Sr4Zr3O10 in the Ruddlesden-Popper structure, epitaxial (001) film, 0% in-plane biaxial strain, P21/c symmetry; DFT (LDA) (remark: not checked against measurements; the Ruddlesden-Popper cell can't hold tilts that may lower it); elastic strain energy relative to the stress-free state: 0.7 meV per formula unit; average in-plane stress (tensile positive): 0.0 GPa